DFT results

Ge$_{2}$H$_{6}$O$_{2}$S (Cmcm) (-2.25% uniaxial strain along [010], other dimensions held) was studied in G0W0+BSE, where its exciton binding energy (lowest direct state) equals 1.123 eV, its excitation energy of the lowest-lying bright excitonic state equals 4.587 eV and its n$_{BSE}$(589 nm) equals 1.790.

RhCu4Al5 (C2/m) was studied in LDA, where its density of states within about 0.2 eV of the Fermi energy equals 0.279 states/eV per atom.

Cd$_{3}$Zn$_{5}$S$_{4}$Se$_{4}$ (P3m1) was studied in PET-OMAD-S (machine-learned potential), where its E$_{form}$ equals -0.66 eV/atom.

Within rVV10, ZrSeTe (C2/m) is found to have a density of states within about 0.2 eV of the Fermi energy of 0.188 states/eV per atom, an isotropic shear modulus μ (Hill approximation) of 19.91 GPa, an aggregate Young's modulus Y (VRH) of 48.90 GPa, an isotropic Poisson ratio (VRH) of 0.228, a longitudinal sound speed in the polycrystalline material of 3.157 km s⁻¹ and a polycrystalline transverse sound velocity of 1.874 km s⁻¹.

Within N12, Mg$_{2}$PdAu$_{3}$Zn$_{10}$ (Cm) (remark: doubtful: it includes the strain energy of another functional's geometry) is found to have an E$_{form}$ of -0.21 eV/atom.

C$_{12}$H$_{24}$P$_{2}$Te$_{2}$ (P$\bar{1}$) was studied in vdW-DF-cx (remark: doubtful: it includes the strain energy of another functional's geometry), where its E$_{form}$ equals -0.02 eV/atom.

KIF (I4/mmm) was studied in r2SCAN, where its E$_{form}$ equals -1.98 eV/atom.

Within rev-vdW-DF2, Ba$_{2}$CN$_{2}$H$_{2}$ (P$\bar{3}$m1) is found to have a harmonic mean of the directional hole effective masses of 1.387 m₀, a C$_{11}$ of 62.33 GPa, a C$_{12}$ of 27.26 GPa, a C$_{13}$ of 29.25 GPa and a C$_{33}$ of 67.60 GPa.

Within r2SCAN, In2AlAsN4 (Pm) is found to have a ρ of 5.702 g/cm3, an average nearest-neighbor distance of 1.949 angstrom, a lattice parameter a of 5.605 angstrom, a unit-cell edge length b of 3.337 angstrom, a lattice parameter c of 6.038 angstrom and a conventional unit-cell parameter β of 91.55 °.

Within r2SCAN, ScNi5 (P6/mmm) is found to have a net spin moment of 0.31 μ_B/atom.

Within HSE06, PbI2 (Pnma) is found to have an electron effective mass of 0.35 m₀.

InPSTe$_{2}$ (Imm2) (at 2 GPa) was studied in r2SCAN, where its longest center-to-vertex distance in the S coordination polyhedron equals 2.878 angstrom and its relative volume change equals -9.195 %.

Mg$_{3}$HgZn$_{4}$Se$_{8}$ (P3m1) (-1% biaxial strain in the (0001) plane) was studied in PET-MAD-S 1.6 (machine-learned potential), where its volume equals 24.6 Å^3/atom.

Within r2SCAN, MgNi$_{2}$O$_{4}$ (Cmcm) is found to have a volume of 8.8 Å^3/atom.

Within rMS-RPBEl, CrAl (Fd-3m) (+1.5% biaxial strain in the (110) plane) is found to have a net spin moment of 0.00 μ_B/atom.

Ge2Si (P-62m) was studied in PBEsol, where its volume equals 17.5 Å^3/atom.